Computed values

Compound, System, Functional, Remark, Result
"amorphous Al₂O₃ (7.2 OH per nm²) after chemisorption of Ru(C₆H₆)(chd) as O-Ru(C₆H₆)(chd·H)* at O-H* sites, with no ligand released", "reaction Ru(C6H6)(chd·H)* + H2 → RuH(C6H6)* + chd·H2, cell footprint 1.11 nm²", rev-vdW-DF2//r2SCAN+rVV10, not checked against measurements; a higher saddle may lie on the way; a lower path may exist; one patch of a glass that a learned potential made; the slab has a lower form, activation barrier (from the adsorbed state) 0.74 eV; transition-state energy (relative to the separated reactants) 0.63 eV
(2×1)-reconstructed Si(100) with each dimer capped by one NH₂ and one H (NH₂ groups all on the same side of the row), "reaction N-H* + HfCl4 → N-HfCl3* + HCl at a full inhibitor layer of butanethiol (bound by BuSH + NH2* → C4H9S* + NH3; 3.4 per nm²), less one molecule per cell,, 1.18 nm² supercell, gas pressure 10 Pa", transition-state theory on r2SCAN+rVV10, "not checked against measurements; from a constrained structure, not a true saddle; with estimated vibrations", Arrhenius activation energy of the reaction from the adsorbed state (250 °C) 1.55 eV; log10 of the prefactor of the reaction from the adsorbed state in s⁻¹ (250 °C) 14.3; log10 of the rate constant of the reaction from the adsorbed state in s⁻¹ (250 °C) -0.7; log10 of the reverse rate constant in s⁻¹ (250 °C) 10.9; log10 of the reaction probability per collision (250 °C) -5.4
bare (100) face of TiN, "reaction [C2H5S]* + MoCl5 → Cl* + [C2H5S]MoCl4* at a full inhibitor layer of diethyl disulfide (bound by Et2S2 → 2 C2H5S*; 2.8 per nm²), less one molecule per cell,, cell footprint 1.78 nm²", rev-vdW-DF2//r2SCAN+rVV10, not checked against measurements, reaction energy (from the separated reactants to the separated products) -0.65 eV
amorphous HfO2 with 6.7 OH per nm², "reaction [C3H4F3S]* + Hf(NMe2)4 → NMe2* + [C3H4F3S]Hf(NMe2)3 (Hf(NMe2)4 = tetrakis(dimethylamido)hafnium) at a full inhibitor layer of CF3C2H4SH (bound by CF3C2H4SH + OH* → C3H4SF3* + H2O; 3.3 per nm²), 1.19 nm² cell, gas at 10 Pa", transition-state theory on optB88-vdW//r2SCAN+rVV10, "not checked against measurements; from a constrained structure, not a true saddle; one patch of a glass that a learned potential made; with estimated vibrations", log10 of the rate constant of the reaction from the adsorbed state in s⁻¹ (250 °C) -10.1
clean tungsten (110) surface, "triisobutylaluminium adsorbed on a full inhibitor layer of butanethiol (bound by BuSH → C4H9S* + ½ H2; 6.1 per nm²), less one molecule per cell,, cell footprint 1.48 nm²", transition-state theory on optB88-vdW//r2SCAN+rVV10, not checked against measurements; the reference layer relaxed to a lower form; with estimated vibrations, log10 of the rate constant of molecular desorption in s⁻¹ (150 °C) 8.7; log10 of the rate constant of molecular desorption in s⁻¹ (250 °C) 10.8; log10 of the rate constant of molecular desorption in s⁻¹ (350 °C) 12.1
clean ruthenium (0001) surface, "reaction SiH2(NEt2)2 → SiH(NEt2)2* + H* (SiH2(NEt2)2 = bis(diethylamino)silane) at a full inhibitor layer of butanethiol (bound by BuSH → C4H9S* + ½ H2; 5.7 per nm²), less one molecule per cell,, 1.57 nm² supercell, gas pressure 10 Pa", transition-state theory on r2SCAN+rVV10, not checked against measurements; an unconfirmed saddle; with estimated vibrations, Arrhenius activation energy of the reaction from the adsorbed state (250 °C) 0.79 eV; log10 of the prefactor of the reaction from the adsorbed state in s⁻¹ (250 °C) 11.4; log10 of the rate constant of the reaction from the adsorbed state in s⁻¹ (250 °C) 3.8; log10 of the reverse rate constant in s⁻¹ (250 °C) 10.7; log10 of the reaction probability per collision (250 °C) -10.1
OH-covered wurtzite CoO(0001) (5.7 bridging OH/nm²) as a model for the native oxide on Co, "reaction MoO2Cl2 → MoO2Cl* + Cl* at a full inhibitor layer of 3-hexyne (bound by hexyne + H* → C6H11*; 2.8 per nm²), less one molecule per cell,, cell footprint 1.40 nm²", HSE06-D3(BJ)//r2SCAN+rVV10, "not checked against measurements; a lower path may exist; a surface atom is drawn up, over an unknown barrier; the reference layer relaxed to a lower form; the top may be a constrained point on the way into the layer", "transition-state energy (relative to the separated reactants) -0.33 eV; shift of the transition-state energy by the inhibitor (inhibited less uninhibited surface, each at its best site) 2.23 eV"
clean molybdenum (110) surface, "reaction Mo(CO)6 → Mo(CO)5* + CO* at a full inhibitor layer of butanethiol (bound by BuSH → C4H9S* + ½ H2; 5.9 per nm²), less one molecule per cell,, 1.54 nm² supercell, gas pressure 10 Pa", transition-state theory on rev-vdW-DF2//r2SCAN+rVV10, "not checked against measurements; from a constrained structure, not a true saddle; the inhibitors move aside, over an unknown barrier; the top may be a constrained point on the way into the layer; the top of the way in, as none of the reaction's own was located; with estimated vibrations", "log10 of the net rate per site in s⁻¹, ignoring competing reactions (150 °C) -18.7; log10 of the net rate per site in s⁻¹, ignoring competing reactions (250 °C) -15.2; log10 of the net rate per site in s⁻¹, ignoring competing reactions (350 °C) -12.8"
"clean CoSi₂(111) whose top three atomic planes are Si, Co and Si, in that order", "reaction Mo(CO)6 → Mo(CO)5* + CO*, 1.10 nm² supercell, gas pressure 10 Pa", transition-state theory on r2SCAN+rVV10, "this method missed its lab check on sticking probabilities; a higher saddle may lie on the way; a lower, reacted state exists; includes a rearrangement of the surface; other bonds change too; the adsorbed molecule has a nearly broken bond", "Arrhenius activation energy of the reaction from the adsorbed state (250 °C) 0.19 eV; log10 of the prefactor of the reaction from the adsorbed state in s⁻¹ (250 °C) 12.8; log10 of the rate constant of the reaction from the adsorbed state in s⁻¹ (250 °C) 11.0; log10 of the forward rate per site in s⁻¹, ignoring the reverse reaction (250 °C) 3.5"
clean p(2×2)-reconstructed Ge(100) surface with asymmetric dimers, "reaction Si2H6 → SiH3* + SiH3*, 1.28 nm² supercell, gas pressure 10 Pa", transition-state theory on HSE06-D3(BJ)//r2SCAN+rVV10, r2SCAN+rVV10 missed its lab check on sticking probabilities; a higher saddle may lie on the way; a lower path may exist; an unconfirmed saddle; the product may have a lower form; with estimated vibrations, "log10 of the net rate per site in s⁻¹, ignoring competing reactions (150 °C) -2.2; log10 of the net rate per site in s⁻¹, ignoring competing reactions (250 °C) -1.8; log10 of the net rate per site in s⁻¹, ignoring competing reactions (350 °C) -1.5; log10 of the net rate per site in s⁻¹, ignoring competing reactions (450 °C) -1.2"
amorphous SiO2 with 4.1 OH per nm², "MoCl5 adsorbed on a full inhibitor layer of (dimethylamino)dimethyl(3,3,3-trifluoropropyl)silane (bound by SiMe2(C2H4CF3)(NMe2) + H* → SiC5H10F3* + C2H7N; 2.1 per nm²), less one molecule per cell,, 1.45 nm² cell", r2SCAN+rVV10, one patch of a glass that a learned potential made; the slab has a lower form, shortest distance from the molecule's Cl to the surface's H 2.58 Å; shortest distance from the molecule's Mo to the surface's O 2.44 Å; height of the precursor's Mo above the undisturbed layer's top heavy atom -2.8 Å; net Bader charge of the adsorbed molecule -0.04 e
amorphous MoO₃ with 4.1 × 10¹⁴ OH/cm² (model of Mo native oxide), "reaction C4H12NSi* + H2O → C4H13NOSi + H* at a full inhibitor layer of bis(dimethylamino)dimethylsilane (bound by SiMe2(NMe2)2 + H* → SiC4H12N* + C2H7N; 2.0 per nm²), cell footprint 1.46 nm²", optB88-vdW//r2SCAN+rVV10, r2SCAN+rVV10 missed its lab check on layers' densities and losses; one patch of a glass that a learned potential made, reaction energy (from the separated reactants to the separated products) 1.09 eV
wurtzite-phase ZnO(0001) hydroxylated to a coverage of 5.6 bridge-bonded OH per nm², "reaction MoO2Cl2 → MoO2Cl* + Cl* at a full inhibitor layer of aniline (bound by aniline + OH* → C6H6N* + H2O; 4.9 per nm²), less one molecule per cell,, 1.44 nm² supercell, gas pressure 10 Pa", transition-state theory on rev-vdW-DF2//r2SCAN+rVV10, "not checked against measurements; from a constrained structure, not a true saddle; in the adsorbed product the ligand only bridges to the surface; other bonds change too; the polar slab has an unscreened field; the product can fall back, so it assumes a further step that takes 1 s; the top may be a constrained point on the way into the layer; the top of the way in, as none of the reaction's own was located; with estimated vibrations", "log10 of the net rate per site in s⁻¹, ignoring competing reactions (250 °C) -4.6; log10 of the net rate per site in s⁻¹, ignoring competing reactions (400 °C) -5.6; log10 of the net rate per site in s⁻¹, ignoring competing reactions (550 °C) -7.1"
"amorphous Ta2O5 with 4.7 OH per nm², carrying the product of O-H* + Mo(NMe2)4 → O-Mo(NMe2)3* + HNMe2 (with further changes of bonds)", "reaction Mo(NMe2)2(NMe2·H)* + H2 → MoH(NMe2)(NMe2·H)* + HNMe2, cell footprint 1.27 nm²", r2SCAN+rVV10, one patch of a glass that a learned potential made; the precursor's own reaction is doubtful; the slab has a lower form, H-N distance at the transition state (a bond that the reaction forms) 1.43 Å; Mo-H distance at the transition state (a bond that the reaction forms) 2.00 Å; H-H distance at the transition state (a bond that the reaction breaks) 0.98 Å; Mo-N distance at the transition state (a bond that the reaction breaks) 2.17 Å; lower bound on the transition state's imaginary frequency 1078 cm-1; zero-point correction to the transition-state energy (relative to the separated reactants) 0.10 eV
clean copper (111) surface, "reaction Ir(MeCp)(chd) → Ir(chd)* + MeCp* (Ir(MeCp)(chd) = (1,3-cyclohexadiene)(methylcyclopentadienyl)iridium) at a full inhibitor layer of aniline (bound by aniline → C6H6N* + ½ H2; 5.4 per nm²), 1.48 nm² supercell, gas pressure 10 Pa", transition-state theory on rev-vdW-DF2//r2SCAN+rVV10, "not checked against measurements; a surface atom is drawn up, over an unknown barrier; from a constrained structure, not a true saddle; with estimated vibrations", log10 of the rate constant of the reaction from the adsorbed state in s⁻¹ (250 °C) -19.6
"bare cubic TaN(100), distorted", "reaction Mo(PhEt)2 → C16H19Mo* + H* (by C-H scission, with the H going to the surface's N; Mo(PhEt)2 = bis(ethylbenzene)molybdenum), 1.54 nm² cell", optB88-vdW//r2SCAN+rVV10, r2SCAN+rVV10 missed its lab check on barriers; a higher saddle may lie on the way; a structure isn't fully relaxed; its electronic state is in doubt; the ideal slab's distortion is peculiar to this cell, transition-state energy (relative to the separated reactants) -0.76 eV
Si₀.₅Ge₀.₅(100)-(2×1) slab with one H adsorbed on each atom of the surface dimers, "reaction Si-H* + MoCl5 → Si-Cl* + MoHCl4, cell footprint 1.22 nm²", r2SCAN+rVV10, one random arrangement of the alloy, length of the new Si-Cl bond in the product 2.08 Å
clean cobalt (0001) surface, "reaction Ru(acac)3 → C15H20O6Ru* + H* (by C-H scission; Ru(acac)3 = tris(acetylacetonato)ruthenium), cell footprint 1.47 nm²", r2SCAN+rVV10, not checked against measurements, reaction energy (from the separated reactants to the adsorbed products) -2.37 eV
"hydroxylated monoclinic ZrO2(-111), with 4.5 bridging OH per nm²", "reaction Ru(acac)3 → RuC15H21O6* (in which its C bonds to the surface's O; Ru(acac)3 = tris(acetylacetonato)ruthenium), 1.33 nm² cell, gas at 10 Pa", transition-state theory on r2SCAN+rVV10, "this method missed its lab check on sticking probabilities; a lower, reacted state exists; crowded by its periodic images", log10 of the prefactor of the reaction from the adsorbed state in s⁻¹ (250 °C) 11.5; log10 of the rate constant of the reaction from the adsorbed state in s⁻¹ (250 °C) 6.5